Calculated properties

- RhAl (Pm-3m), randomly placed Rh vacancies, 11.8 per 100 lattice sites, or 24% of the Rh sites: DFT (PBEsol) shortest Rh–Rh distance 2.86 Å, smallest separation between any rhodium atom and its nearest aluminum neighbour 2.44 Å, shortest Al–Al distance 2.66 Å
- RhSi (Pnma), randomly placed Si atoms on Rh sites, 3.0 per 100 lattice sites, or 6% of the Rh sites: DFT (PBEsol) (remark: a cell changed shape, which a film might not allow) shortest Rh–Rh distance 2.76 Å, smallest separation between any rhodium atom and its nearest silicon neighbour 2.30 Å, shortest Si–Si distance 2.39 Å